formula, symmetry, theory, nearest-neighbour N–O distance [angstrom], nearest-neighbour K–O distance [angstrom]
K3NO4, Pnma, r²SCAN, 1.39, 2.54